With r2SCAN, we obtain for CaLa2Cu3Si3(0001) in P-6m2 a work function of 1.78 eV. Calculations on Ca3Si4(010) in Immm with r2SCAN yield a work function of 1.78 eV. Calculations on TiBe(110) in Pm-3m with r2SCAN yield a work function of 4.09 eV. Calculations on ZrCu2Zn(211) in Fm-3m with PBE yield a work function of 4.00 eV.